Simulation summary

CaNiO3 in I4/mcm, (100) surface, 5.0 Å film | GGA-PBEsol | magnetic moment: 0.0 μB/atom
orthorhombic Ag₂GeTe₃ in Imm2, No. 44, (010) surface plane, 13.1 Å thick film | MS0 (remark: doubtful: it includes the strain energy of another functional's geometry) | surface energy: 0.2 J/m2
orthorhombic Hf₃TaN₄ in Pmm2, No. 25, point defect Cᵢ⁰, supercell size: 32 atoms | r2SCAN+D3(BJ) | density of states within about 0.4 eV of the Fermi level: 0.271 states/eV per atom
tetragonal SrVCoP₂ in I4̄m2, No. 119, point defect Mn_Co, substitution level 1/5 | r²SCAN | substitution energy: 0.0 eV
monoclinic La₈PtAu₂ in C2/m, No. 12, (110) surface plane, 10.0 Å thick film | HSE12s | work function: 2.8 eV
hexagonal HfZrCS in P6̄m2, No. 187, point defect F_C, substitution level 1/8 | r²SCAN | lattice constant a: 3.423 Å | lattice constant c: 12.17 Å | change in volume per atom: 1.576 %
orthorhombic In₅Ga₂P₅As₂ in Imm2, No. 44, point defect Si_As (next to 4 In), substitution level 1/4 | r²SCAN | lattice constant a: 4.080 Å | lattice constant b: 4.089 Å | lattice constant c: 41.58 Å | mean distance from the doped site to its 4 nearest neighbours: 2.577 Å | change in volume per atom: -0.262 %
rhombohedral BaCuZn₂ in R3̄m, No. 166, point defect Znᵢ⁰, supercell size: 32 atoms | HSE06 | density of states within about 0.4 eV of the Fermi level: 0.468 states/eV per atom
orthorhombic CaMg₅Zn₂ in Immm, No. 71 | PET-OMat-S (machine-learned potential) (remark: doubtful: it relaxed to a cell whose proportions differ from the given one's by over 8%) | bulk modulus: 34 GPa
tetragonal ZrPtIn₅ in P4/mmm, No. 123, point defect Cu_Pt, substitution level 1/4 | PET-OMat-S (machine-learned potential) | substitution energy: 1.5 eV
tetragonal Y₄Rh₃Bi₈ in P4̄m2, No. 115 | r²SCAN | lattice constant a: 4.574 Å | lattice constant c: 18.82 Å
tetragonal TbNi₂P₂ in I4/mmm, No. 139 | r²SCAN | computed band gap: 0.0 eV
HfTi2VSi8 in P1, neutral V-on-Si antisite (next to 2 Hf, 2 Si and 4 Ti), 36-atom cell, from the pure elements | HSE06 (remark: doubtful: it includes the strain energy of another functional's geometry) | formation energy: 0.8 eV
cubic CaMgAg₄ in F4̄3m, No. 216, point defect Au_Mg, substitution level 1/4 | LDA (VWN) | density of states within about 0.4 eV of the Fermi level: 0.464 states/eV per atom
monoclinic V₂Mo₅ in C2/m, No. 12, (001) surface plane, 6.8 Å thick film | r²SCAN | mean distance to the nearest neighbour: 2.536 Å | distance between the film's outermost nuclei: 5.562 Å | shortest distance between two atoms: 2.476 Å
monoclinic Ga₂SSeTe in Cc, No. 9, (010) surface plane, 13.7 Å thick film | HSE06 | ionization potential: 6.0 eV
tetragonal Ru₂Al₃ in I4/mmm, No. 139, point defect Cr_Al (next to 6 Al and 8 Ru), substitution level 1/15 | PET-OMat-S (machine-learned potential) | substitution energy: 1.4 eV
monoclinic SnGe₂SiSe₈ in P2, No. 3, point defect Ga_Ge (site 2 of 2), substitution level 1/8 | DD-r2SCANH (remark: doubtful: the k-mesh, or the interpolation on it, may be too coarse) | computed widest gap near the Fermi level: 2.257 eV
ScLuS3 in Pnma | GGA-PBEsol | hole mass (harmonic mean over directions): 0.503 m_e
monoclinic V₂O₃ in C2/m, No. 12 | HSEsol | density of states within about 0.2 eV of the Fermi level: 0.213 states/eV per atom
A15 V₃Ge in Pm3̄n, No. 223, point defect Rh_V, substitution level 1/24 | GGA-PBEsol | substitution energy: -1.1 eV
rhombohedral Li₂OsCl₆ in R3̄, No. 148, nanosheet, 2-layer | TM | work function: 6.1 eV
monoclinic HgZn₂Se₃ in Cc, No. 9, (010) surface plane, 12.3 Å thick film | LDA (remark: doubtful: it includes the strain energy of another functional's geometry) | surface energy: 0.5 J/m2
monoclinic Mg₃Cd₂Zn₃Se₈ in Pm, No. 6, point defect Cl_Se (site 7 of 8), substitution level 1/16 | r²SCAN | lattice constant a: 7.252 Å | lattice constant b: 4.168 Å | lattice constant c: 13.87 Å | mean distance from the doped site to its 4 nearest neighbours: 2.684 Å | change in volume per atom: 1.074 %
In4P2AsSb in I-42m | r²SCAN | computed widest gap near the Fermi level: 0.327 eV | computed gap between filled and empty levels: 0.327 eV
ZrCoCu2 in I4/mmm | PET-OMat-S (machine-learned potential) | formation energy: -0.2 eV/atom
Ti2Fe in I4/mmm, (101) surface, 8.4 Å film | HSE06 (remark: doubtful: it includes the strain energy of another functional's geometry) | surface energy: 2.8 J/m2
Pd3Cu in P63/mmc, (0001) surface, 6.7 Å film | r2SCAN+SOC | surface energy: 1.5 J/m2
cubic MgYHgTl in F4̄3m, No. 216 | SevenNet-0 (machine-learned potential) | bulk modulus: 51 GPa
Hf4FePt in P4/mcc, Ni substituting for Fe, 1 in 4 | r²SCAN | substitution energy: -0.8 eV
SrAl2Te4 in Cccm, Ge substituting for Al, 1 in 8 | GGA-PBEsol | computed widest gap near the Fermi level: 0.472 eV | computed gap between filled and empty levels: 0.000 eV
monoclinic Sn₃O₄ in P2₁/c, No. 14, point defect As_O (site 1 of 2), substitution level 1/16 | r2SCAN+rVV10 (remark: doubtful: the moment doesn't fit the electron count, so bands are partly filled on this k-mesh) | net spin moment of the cell: 0.852 μB | largest spin moment on one atom: 0.177 μB